Q: What does DD-PBE0 + transition-state theory with r2SCAN prefactors give for an O vacancy in amorphous In-Zn oxide (In:Zn = 1:1) (162-atom sample no. 5) (remark: a learned potential made the glass; not checked against measurements; corrected for the glass's own relaxation)?
A: The common logarithm of the defect's diffusion coefficient in cm² s⁻¹, charge state +2, 100 °C is -18.2, the common logarithm of the defect's diffusion coefficient in cm² s⁻¹, charge state +2, 200 °C is -14.9, the common logarithm of the defect's diffusion coefficient in cm² s⁻¹, charge state +2, 300 °C is -12.8 and the common logarithm of the defect's diffusion coefficient in cm² s⁻¹, charge state +2, 400 °C is -11.3.

Q: What does DD-PBE0 + transition-state theory with r2SCAN prefactors give for oxygen vacancy in amorphous In2O3 (180-atom sample no. 4) (remark: a learned potential made the glass; not checked against measurements; the highest saddle's energy is only estimated)?
A: The common logarithm of the defect's diffusion coefficient in cm² s⁻¹, charge state +2, 100 °C is -16.4, the common logarithm of the defect's diffusion coefficient in cm² s⁻¹, charge state +2, 200 °C is -13.2, the common logarithm of the defect's diffusion coefficient in cm² s⁻¹, charge state +2, 300 °C is -11.1 and the common logarithm of the defect's diffusion coefficient in cm² s⁻¹, charge state +2, 400 °C is -9.6.